First-principles data

| compound | space group | case | method | remark | total energy with respect to the solution started from parallel spins [meV per Cr atom] |
|---|---|---|---|---|---|
| CrAg2O2 | P-3m1 | UUD spin structure | LDA | doubtful | 17.84 |
| CrAgTeF2 | P4/mmm | UUD spin structure | r²SCAN | doubtful | 63.20 |
| CrTi2Zr2N5 | Cm | UUD spin structure | r²SCAN-L | doubtful: it includes the strain energy of another functional's geometry | 69.26 |
| Ni3CrTe4 | R3m | 120° spin-spiral state | LDA | doubtful | 43.28 |
| CrAsSe | Pca21 | uudd state | HSE | doubtful: the k-mesh, or the interpolation on it, may be too coarse | 40.45 |
| alpha-CrSr2O4 | I4/mmm | UUD spin structure | BLYP | doubtful: it includes the strain energy of another functional's geometry | 45.70 |
| Ir5Cr | Cmmm | UUD spin structure | MS-PBEl | doubtful | 79.31 |
| CrTi3CN | Amm2 | UUD spin structure | HSE | doubtful: it includes the strain energy of another functional's geometry | 31.20 |